Simulation summary

compound & symmetry & theory & absolute value of eQV_zz/h at the bismuth nucleus [MHz] & frequency of the uppermost Bi NQR line [MHz] \\
\hline
Sr2Au8Bi & C2/m & r2SCAN & 459 & 76.4 \\